Calculated properties

Within WC, BaTiS4 (space group C2/c) (-1% equibiaxial strain in (100)) (remark: doubtful) is found to have a hole mass (harmonic mean over directions) of 1.029 m_e.